Computed values

compound  symmetry  case  method  remark  result  expt.
SrVBi2  I4/mmm, no. 139  -1.5% (001) biaxial strain, out-of-plane dimension fixed  PBEsol  -  net magnetization 0.70 μ_B/atom  -
ordered Cd0.25Zn0.75O  Cm, no. 8  (100) in-plane biaxial strain of -1%  MACE-MPA-0 (machine-learned potential)  -  strain energy E_s 1.418 meV/atom; mean in-plane stress σ_∥ (positive = tensile) -1.703 GPa  -
SnSTe  -  2D form, at the lattice parameters of MoSTe  HSE06  doubtful: this k-mesh is coarse for a metal  WF 5.71 eV  -
corundum V2O3  R-3c  +2.4% uniaxial strain along [0001]  PBEsol  -  lattice parameter a 4.731 angstrom; unit-cell parameter c 14.57 angstrom; crystallographic density D_x 5.287 g/cc; avg. NN distance r_NN 1.955 angstrom; shortest center-to-vertex distance in the O coordination polyhedron 1.955 angstrom; longest center-to-vertex distance in the O coordination polyhedron 2.015 angstrom  unstrained V2O3 (D5_1 type (corundum), R-3c): a = 4.94, c = 13.95 Å; unstrained V2O3 (karelianite, corundum type, R-3c): density 5.021 g/cm³ (from X-ray cell)